Calculated properties

With r²SCAN+U, we obtain for FeCuCl6 in P2/m a density of 2.89 g/cm^3 and a formation energy ΔE_cp relative to the most competing phases of 22 meV per atom.

With r²SCAN, we obtain for Li2AgBi in F-43m a density of 7.00 g/cm^3, a formation energy ΔE_cp relative to the most competing phases of 35 meV per atom and an electronic density of states at the Fermi level N(E_F) of 0.01 per eV per atom.